Simulation summary

tetragonal WNbVC₃ (space group I4mm) by PET-MAD-S 1.6 (machine-learned potential) -> cell volume per atom 10.3 Å^3/atom